[r²SCAN+rVV10] shorted FeCAP made of (111)-oriented Pca21 ZrO2 and Ru(0001) electrodes, 6 cation planes thick, hcp Ru strained to fit the film, abrupt single-domain model, polarization counted from cubic fluorite, with 1/2 H added for each outermost cation at its top interface, polarized toward the top interface, at the interface that the polarization points away from (remark: not checked against measurements): areal density of contacts from the film's O to the electrode's Ru = 10.9 per nm², shortest length of contacts from the film's O to the electrode's Ru = 1.98 Å, mean length of contacts from the film's O to the electrode's Ru = 2.17 Å, areal density of contacts from the film's Zr to the electrode's Ru = 32.8 per nm², shortest length of contacts from the film's Zr to the electrode's Ru = 2.95 Å, mean length of contacts from the film's Zr to the electrode's Ru = 3.44 Å
[r²SCAN+rVV10] shorted capacitor of tetragonal (P4mm) PbZr0.5Ti0.5O3 (001) between Ru(0001) electrodes, 11 cation planes thick, ending in (Zr,Ti)O2, ordered alloy, hcp Ru strained to fit the film, abrupt single-domain model, at the interface that the polarization points away from (remark: not checked against measurements): areal density of contacts from the film's O to the electrode's Ru = 14.7 per nm², shortest length of contacts from the film's O to the electrode's Ru = 2.12 Å, mean length of contacts from the film's O to the electrode's Ru = 2.19 Å, areal density of contacts from the film's Zr to the electrode's Ru = 14.7 per nm², shortest length of contacts from the film's Zr to the electrode's Ru = 2.70 Å, mean length of contacts from the film's Zr to the electrode's Ru = 3.24 Å